Q: What does r2SCAN give for LuCuO2 (P63/mmc) (-0.5% biaxial strain in the (10-10) plane)?
A: The average volume per atom is 14.4 A^3/atom.

Q: What does HSE06 give for CaMgAl (Imma)?
A: The D(E) averaged from about 0.2 eV below to about 0.2 eV above EF is 0.474 states/eV per atom.

Task: estimate the PBEsol result for Sn3CSi (R3m).
Answer: formation energy 0.54 eV/atom

Task: estimate the HSE06 result for Ge2SnS2Te (Cm).
Answer: average volume per atom 24.7 A^3/atom

Q: What does GAM give for ScNiCoIn (F-43m) (on the lattice of ScIrCoIn)?
A: The lowest ω_opt(Γ) (< 0 if imaginary) is 165.0 cm-1.

Q: What does r2SCAN give for AgCuAl2 (Cmme)?
A: The D(E) averaged from about 0.2 eV below to about 0.2 eV above EF is 0.267 states/eV per atom.

Q: What does LDA give for KSiH3 (P21/m)?
A: The formation energy is -0.23 eV/atom.

Task: estimate the r2SCAN result for cubic double perovskite Sr2AlNbO6 (-1% biaxial strain in the (001) plane).
Answer: strain energy per atom 2.898 meV/atom and average in-plane stress (σxx + σyy)/2 (tensile > 0) -3.729 GPa

Q: What does LDA (VWN) give for ordered CoGa0.5Al0.5 (Fm-3m)?
A: The computed bandgap is 0.00 eV.

Task: estimate the PBEsol result for ordered Mg0.75Cd0.25O (Imm2).
Answer: formation energy -2.27 eV/atom

Q: What does LDA give for Ti3WPd2 (Cmmm) (at 1.5 GPa)?
A: The D(E) averaged from about 0.2 eV below to about 0.2 eV above EF is 0.910 states/eV per atom.

Q: What does LDA give for Pb2HgO2Cl2 (C2/m)?
A: The computed bandgap is 2.23 eV.